Calculated properties

We ran r²SCAN on Th3Ni2PtAl3 (P-62m, no. 189) and found that its E_f is -0.8 eV per atom. We ran r2SCAN+U on Rb3NiO2(O2)2 (C2/c, no. 15) and found that its E_f is -1.1 eV per atom. When Os2SiB2 (Cmmm, no. 65) is calculated with r²SCAN, the E_f is 0.2 eV per atom. We ran r²SCAN on LiZn2AlS4 (Pc) and found that its E_f is -1.2 eV per atom. When Cs2Si2S5 (I-42m, no. 121) is calculated with r2SCAN+rVV10, the E_f is -1.2 eV per atom. In the lab, Na2ZnO2 (phase not stated) shows a formation enthalpy of -188 kcal/mol, or -1.63 eV/atom (298 K). We ran r²SCAN on Na2ZnO2 (P21/c, no. 14) and found that its E_f is -1.5 eV per atom. When NO3Cl (P21) is calculated with rev-vdW-DF2, the E_f is -0.2 eV per atom. When BaSrPtH6 (Aea2, no. 41) is calculated with r²SCAN, the E_f is -0.7 eV per atom. When Hf2Re (P63/mmc, no. 194) is calculated with GGA-PBE, the E_f is 0.1 eV per atom. When NbVO4 (I41md, no. 109) is calculated with r²SCAN, the E_f is -2.8 eV per atom. When Co6AsP2 (Amm2, no. 38) is calculated with r²SCAN, the E_f is -0.2 eV per atom. When vanadium ferrite (Cm, no. 8) is calculated with r2SCAN+U, the E_f is -1.9 eV per atom. We ran r²SCAN on vanadium diphosphide (C2/m, no. 12) (spin-restricted) and found that its E_f is -0.7 eV per atom. When KCo2Se2 (I4/mmm, no. 139) is calculated with GGA-PBE, the E_f is -0.5 eV per atom. We ran r2SCAN+rVV10 on TlRaO2Br (Cmcm, no. 63) and found that its E_f is -1.7 eV per atom. We ran HSEsol on RbAu3Se2 (P63/mmc, no. 194) and found that its E_f is -0.4 eV per atom.